Simulation summary

Formula	Space group	Case	Method	Energy of substitution [eV]
Zn₃Hg₃SeTe₅	No. 6	Sb replacing Hg (Sb(Hg)) (site 2 of 3), 1 in 6	SevenNet-l3i5 (machine-learned potential)	0.76